Simulation summary

ωB97M-V//ωB97X-D3(BJ) gives the dissociation of SiHFClI into SiHFI and Cl in the gas phase (remark: not checked against measurements) a bond strength (BDE, 0 K) of 4.81 eV.
LC-ωPBE-D3(BJ)/SMD//B3LYP-D4 gives the aqueous cleavage of the Si-N bond of SiH(OH)2-NHSiH3 (a cluster model of silicon nitride) by OH⁻ (3 further explicit waters, etchant at 1 mol/L, associative path) (remark: this method missed its lab check) a Gibbs energy change ΔG for forming the prereaction complex from the separated reactants at 25 °C of 0.0 kJ/mol, a Gibbs free energy of the first transition state (Si-O bond formation and 2 H transfers) relative to the separated reactants at 25 °C of 45.6 kJ/mol, a Gibbs free energy of the first intermediate (adduct) relative to the separated reactants at 25 °C of 20.6 kJ/mol, a Gibbs free energy change from the isolated reactants to the second transition state (hydrogen transfer) at 25 °C of 45.4 kJ/mol, a relative Gibbs energy of the adduct INT2 (25 °C, separated reactants as zero) of 39.0 kJ/mol and a Gibbs free energy change from the separated reactants to the product complex at 25 °C of -32.5 kJ/mol.
r²SCAN+rVV10 predicts that wurtzite AlN alloyed with Sc at 50% of cation sites, where Sc-containing and Sc-free basal cation planes alternate (Al24Sc24N48 cell at zero stress, uniform ferroelectric switching through the h-BN-like structure) has a volume per cation site at the transition state of 23.47 Å^3, a ratio of lattice constants c/a at the transition state of 1.274 and a calculated bandgap (at the transition state) of 2.51 eV.
CCSD(T)//ωB97X-D3(BJ) gives the gas-phase dissociative ionization e⁻ + SbMe2(NCO) → SbMe(NCO)⁺ + CH3 + 2 e⁻ (remark: not checked against measurements) a 0 K thermochemical threshold energy of 10.28 eV.
scalar-relativistic Hartree-Fock predicts that an isolated neutral Zn–Te atom pair (vs. Ecm, classical scattering on the repulsive part of V(r), lowest state found) (remark: not checked against measurements) has a momentum transfer cross-section σmt at a collision energy of 100 eV of 4.45 Å², a momentum transfer cross-section σmt at a collision energy of 300 eV of 2.87 Å², a momentum transfer cross-section σmt at a collision energy of 1000 eV of 1.61 Å² and a momentum transfer cross-section σmt at a collision energy of 3000 eV of 0.842 Å².
r²SCAN gives an H atom (of a hydroxyl; nearest O at 0.971 and 1.96 Å; its O has In at 2.20 Å (which has 5 O), In at 2.22 Å (6 O), In at 2.25 Å (5 O)) at interstitial H (charge -1; as a hydroxyl; nearest metals In at 2.4 Å, In at 2.5 Å, In at 2.5 Å, In at 2.6 Å and In at 3.1 Å) in a-InGaZnO (In:Ga:Zn = 10:1:1) (remark: such values missed their lab check, which had only other elements; a learned potential made the glass; it may ionize in a larger cell; metals trap two of the electrons, and in HSE06 such forms are almost never as stable as charge +1; includes a lasting rearrangement of the glass) an electric quadrupole coupling constant C_Q of the ²H nucleus of 0.276 MHz and an electric-field-gradient (EFG) asymmetry η of 0.04.
PBEsol (partly with r²SCAN force constants) + T-matrix and Boltzmann transport gives Sn at the Ga position in rhombohedral IGZO (space group R3m) (ordered approximant, net defect charge +1 e, 1×10²⁶ defects/m³, e-ph scattering omitted) (remark: the same calculation in r2SCAN missed its lab check on dopants that give free carriers; the defect's scattering is probably a little low; the real, disordered material conducts heat much less well) a κL (⊥ c, 300 K) of 23.6 W m⁻¹ K⁻¹ and a lattice thermal conductivity along the c axis at 300 K of 17.9 W m⁻¹ K⁻¹.
rev-vdW-DF2 gives surface-bound cyclo[CH2CH2CH2CH2CH2CH2] on Si-terminated TiSi2(111) in the C54 structure a ZPE change on adsorption of 0 eV, an adsorbate net charge from Bader charge analysis of -0.06 e, a work function shift on adsorption at 1 adsorbate per 1.36 nm² of -0.13 eV and a highest adsorbate normal-mode frequency (harmonic approximation) of 2955 1/cm.
r²SCAN predicts that an H atom (of a hydroxyl; nearest O at 0.980 and 2.08 Å; its O has Zn at 1.96 Å (which has 4 O), Zn at 2.01 Å (4 O), In at 2.36 Å (5 O)) at interstitial H (charge +1; as a hydroxyl; nearest metals Zn at 2.3 Å, Zn at 2.4 Å, Zn at 2.5 Å, Zn at 2.6 Å and In at 2.7 Å) in a-InGaZnO (In:Ga:Zn = 1:1:4) (remark: such values missed their lab check, which had only other elements; a learned potential made the glass) has an electric quadrupole coupling constant C_Q of the ²H nucleus of 0.251 MHz and an electric-field-gradient (EFG) asymmetry η of 0.02.
r²SCAN predicts that the fcc Cu(001) / 7 N atoms per nm² / fcc Cu(001) junction (listed from the bottom up, close-packed rows parallel) (remark: an idealized interface) has a Bader charge of interlayer N, averaged over atoms of -1.23 e and a minimum N-Cu internuclear distance of 1.96 angstrom.
LAK on r²SCAN geometries gives an O atom (bonded to 4 Zn at 1.92 to 1.97 Å) in amorphous GaZnO_x (Ga/Zn = 1/5) (undefected host, quenched structure no. 2) (remark: such values missed their lab check; a learned potential made the glass; the sign means little, as η is near 1) a C_Q (e²qQ/h) of ¹⁷O of 1.63 MHz.
ωB97X-D3(BJ) predicts that gaseous Mo(CO)4(PH3)⁺ (doublet, cation of: tetracarbonyl(phosphine)molybdenum) has a widest angle at molybdenum between Mo–C and Mo–P bonds of 178 degrees.
rev-vdW-DF2//r²SCAN+rVV10 gives NiCp2 adsorbed on amorphous Al2O3 with 7.2 OH per nm² (intact molecule, surface coverage 0.90 nm^-2) (remark: not checked against measurements; one small patch, and a learned potential made the glass; the surface is metastable, as it has a lower form) an energy of adsorption, negative when adsorption is favorable of -0.76 eV.
rev-vdW-DF2//r²SCAN+rVV10 predicts that the reaction [C4H9S]* + Ru(tmm)(CO)3 → [C4H9S]Ru(tmm)(CO)2* + CO (Ru(tmm)(CO)3 = tricarbonyl(trimethylenemethane)ruthenium) at a full inhibitor layer of butanethiol (bound by BuSH + OH* → C4H9S* + H2O; 3.1 per nm²), less one molecule per cell, on amorphous Ta2O5 with 4.7 OH per nm² (1.27 nm² cell) (remark: not checked against measurements; one patch of a glass that a learned potential made; the slab has a lower form) has an E(adsorbed products) − E(separated reactants) of 0.74 eV and a ΔE_rxn (separated reactants → separated products) of 0.86 eV.
DD-r²SCAN predicts that a pair made of Sc at the Ga position and the Ga vacancy in wurtzite gallium mononitride (N↑ − N↓ equivalent to 2 μB at q = -1 and 1 μB at q = -2) has an offset ΔQ of the potential energy curve minima for charge states -1 and -2 of 1.73 amu^½ Å and a maximum ionic displacement between the -1 and -2 charge states of 0.11 angstrom.
r²SCAN on r²SCAN+rVV10 geometries gives a C atom (bonded to 2 H, N and C) of intact adsorbed BuNH2 on dried amorphous SiO2 substrate with exposed, strained silicon sites and 1.4 × 10¹⁴ free OH groups per cm² (θ = 0.69 nm⁻²) (remark: one small patch, and a learned potential made the glass; the surface is metastable, as it has a lower form) an atoms-in-molecules (AIM) charge on C in the ground state of 0.29 e, a Bader charge of C with the core hole (hole charge included) of -0.77 e and a Bader electron gain ΔN of the adsorbate in response to core ionization (overestimates the transferred charge) of 0.10.
HSE predicts that a regular O atom (as a self-trapping site) near the interface of amorphous HfO2 on amorphous In3GaZn2O8 (5.3 Å into the amorphous HfO2 from interface 2, at a site bonded to 2 Hf, Fermi level at the VBM of amorphous In3GaZn2O8) (remark: one site in one model; not checked against measurements) has a formation energy relative to the as-built neutral site at charge 0 of 0.00 eV.
LAK predicts that cubic MgAg2Zn (space group Fm-3m) (remark: not checked against measurements) has a ρλ at constant λ of 8.78 ×10⁻¹⁶ Ω m².
r²SCAN gives polar orthorhombic (Pca21) HfO2 with Al on 6.25% of the cation sites and compensating vacancies on 1.56% of the O sites ((111) film, equibiaxial strain +1%, one SQS realization (Hf30Al2O63), lowest unconstrained path found for polarization switching in 32 f.u.) (remark: not checked against measurements) a polarization switching barrier of 42.4 meV per formula unit.
r²SCAN + transition-state theory gives O vacancy in a-Ga2O3 (mean over samples) (remark: a learned potential made the glass; not checked against measurements) a common logarithm of the defect's effective diffusion coefficient in cm² s⁻¹, 100 °C, EF = EC, trapping at charge 0 included of -26.6, a common logarithm of the defect's effective diffusion coefficient in cm² s⁻¹, 200 °C, EF = EC, trapping at charge 0 included of -21.2, a common logarithm of the defect's effective diffusion coefficient in cm² s⁻¹, 300 °C, EF = EC, trapping at charge 0 included of -17.7 and a common logarithm of the defect's effective diffusion coefficient in cm² s⁻¹, 400 °C, EF = EC, trapping at charge 0 included of -15.2.
HSE gives C at the Se position in zinc-blende ZnSe (space group F-43m) (atoms exchanged with reservoirs of the pure elements) (remark: not checked against measurements) a formation energy for EF in the middle of the band gap of 5.82 eV, a most stable charge state with the Fermi level at midgap of -1 e, a formation energy at the VBM for charge state 0 of 6.54 eV, a formation energy at the VBM for charge state -1 of 7.03 eV and a formation energy at the VBM for charge state -2 of 8.28 eV.
rev-vdW-DF2 predicts that SiIOCH3 on Si-terminated TaSi2(10-12) (remark: a pose with a barely broken bond is lower; some starts fell apart, so it may be short-lived) has a closest O(ads)–Si(surf) contact of 1.83 angstrom, a closest Si(ads)–Ta(surf) contact of 2.52 angstrom, a shortest Si-Si bond length at the adsorbate/surface interface of 2.73 angstrom, a carbon–hydrogen bond length in the adsorbate of 1.10 angstrom, a carbon–oxygen bond length in the adsorbate of 1.46 angstrom and an oxygen–silicon bond length in the adsorbate of 1.90 angstrom.
r²SCAN+rVV10 predicts that MoOCl4 adsorbed on a full inhibitor layer of 3-hexyne (bound by hexyne → C6H9* + ½ H2; 3.4 per nm²) on pristine W(110) (1.48 nm² supercell) (remark: not checked against measurements; the adsorbed precursor is ionized, so this holds only at about one per cell) has a molecular adsorption energy (negative if bound) of -1.75 eV.
RPBE predicts that Ni5 cluster adsorbed on the bare WC(0001) surface with W termination (no chemical reaction with the support) (remark: the same calculation in r2SCAN+rVV10 missed its lab check) has an energy of the heaped or upright form less the flat-lying form of 1.43 eV.